DFT results

According to r2SCAN+rVV10, AgCuScSe₃ in Cmcm has an electronic DOS at the Fermi energy of 0.54 per eV per atom. At the r²SCAN level, YHf₃Pd₁₂ in P4/mmm shows an electronic DOS at the Fermi energy of 0.091 per eV per atom.